Calculated properties

formula, symmetry, system, theory, remark, substitution energy E_sub [eV]
KLaTa2O6 (potassium lanthanum tantalum oxide), "Fm-3m, cubic", "Sr-for-K substitution, 1 of 4 replaced", LDA, doubtful: it includes the strain energy of another functional's geometry, -0.53
ordered Sn0.6Ge0.4, "F222, orthorhombic", "Sb-for-Sn substitution (site 2 of 3), 1 of 18 replaced", GGA-PBEsol, -, 0.46